Compound & Symmetry & System & Method & Remark & Surface energy per unit area [J/m²] \\
\hline
Hf3Ir2CuInSb2 & Imm2 & (100) surface & DFT-PBEsol & - & 1.9 \\
LiCl·H2O (011) & Pmma, No. 51 & - & r²SCAN+rVV10 & - & 0.3 \\
Ni2Zn3Sn2 intermetallic & P63/mmc, No. 194 & (20-21) surface, without spin polarization & DFT (r2SCAN) & perhaps lowered by a distortion & 0.9 \\
silver magnesium cadmium telluride (AgMg8Cd7Te16) & Pm, No. 6 & (210) surface & DFT (r2SCAN) & - & 0.3 \\
nickel palladium silicide (Ni7PdSi8) & P-1, No. 2 & (01-1) surface, without spin polarization & DFT (r2SCAN) & - & 1.8 \\
NaHfTi2N4 & R3m & (0001) surface & DFT (r2SCAN) & - & 1.1 \\
Lu3Pd intermetallic & Pnma, No. 62 & (201) surface & r²SCAN+rVV10 & perhaps lowered by a distortion & 1.4 \\
aluminum zirconium fluoride (AlZrF7) & P21/c, No. 14 & (100) surface & DFT (r2SCAN) & - & 0.7 \\
zirconium niobium germanide (ZrNbGe) & P4/nmm, No. 129 & (001) surface & DFT (r2SCAN) & - & 2.1 \\
mercury titanium telluride (Hg2TiTe4) & I-4, No. 82 & (114) surface & r²SCAN+rVV10 & perhaps lowered by a distortion & 0.3 \\
Zr4W3Re5 intermetallic & Pm, No. 6 & (011) surface & DFT (r2SCAN) & - & 3.1 \\
TlMg7RhSn15O40 (001) & P1, No. 1 & - & DFT (r2SCAN) & may be polar & 1.1 \\
Be2SiS2Br4 (110) & Ibam, No. 72 & - & DFT (r2SCAN) & - & 0.0 \\
titanium sulfide (Ti2S3) & P63/mmc, No. 194 & (0001) surface & r²SCAN+rVV10 & - & 0.2 \\
In14CrGe6S28 & P-1 & (011) surface & DFT (r2SCAN) & may be polar & 0.3 \\
lithium sulfide (Li2S) & P42/mnm, No. 136 & (001) surface & DFT (r2SCAN) & - & 0.5 \\
HfMo2 & Fd-3m & (211) surface & DFT (r2SCAN) & - & 3.0 \\
LiSr2AsSe (11-28) & P63/mmc, No. 194 & - & r²SCAN+rVV10 & - & 0.8 \\
ZrGeSi & Cmcm & (001) surface & DFT (r2SCAN) & - & 1.3 \\
Sr2IrAl & R3m & (0001) surface & r²SCAN+rVV10 & - & 0.4 \\
MgAl2SiP4 (110) & I-42m, No. 121 & - & DFT (r2SCAN) & - & 1.0 \\
La2NiCu2 intermetallic & Cmcm, No. 63 & (010) surface, without spin polarization & DFT (r2SCAN) & - & 0.6 \\
PtHg2 intermetallic & P4/mmm, No. 123 & (100) surface & DFT (r2SCAN) & - & 0.6 \\
lanthanum nickel iridium arsenide (LaNiIrAs2) & P4/nmm, No. 129 & (111) surface, without spin polarization & DFT (r2SCAN) & - & 1.0 \\